According to r2SCAN+rVV10, the reaction Hf(NEtMe)4 → Hf(NEtMe)3* + NEtMe* (opening one of the surface's Si-Si bonds; Hf(NEtMe)4 = tetrakis(ethylmethylamido)hafnium) on Si(100)-(2×1):H with one H per dimer atom (1.18 nm² supercell) (remark: not checked against measurements) has a reaction energy (from the separated reactants to the adsorbed products, with the surface annealed) of -0.19 eV.
According to r2SCAN+rVV10//rev-vdW-DF2, the dissociation of SiIN(C(CH3)(NCH3))(CH3)* into Me-amd* and SiI* on Ni/Si-terminated NiSi(111) (Me-amd: N,N'-dimethylacetamidinate) (remark: not checked against measurements) has a reaction energy (each species adsorbed separately) of -1.02 eV.
At the r2SCAN+rVV10//rev-vdW-DF2 level, the reaction Ir(cyclo[C(CH2)CHCHCHCH])(chd)* → Ir(chd)* + cyclo[C(CH2)CHCHCHCH]* on Ir(211) (chd: 1,3-cyclohexadiene) (remark: this method puts whole depositions too far uphill; a pose with a barely broken bond is lower) shows a reaction energy (each species adsorbed separately) of -0.76 eV.
According to r2SCAN+rVV10//rev-vdW-DF2, splitting of chemisorbed CHOH into adsorbed HCO and a hydrogen adatom on Si-terminated NbSi2(10-12) (remark: not checked against measurements; the surface itself rearranges) has a reaction energy (each species adsorbed separately) of -0.77 eV.